HISS predicts that an O vacancy next to 2 substitutional N on 2 neighboring O sites, near the interface of amorphous SiO2 on amorphous InGaZnO4 (1.2 Å into the a-InGaZnO4 from interface 2) (remark: one site in one model; one charge is only metastable; the glass itself may hold the carrier; the same calculation in HSE06 missed its lab check) has a defect level (0/-1) above E_V of a-InGaZnO4 of 4.13 eV.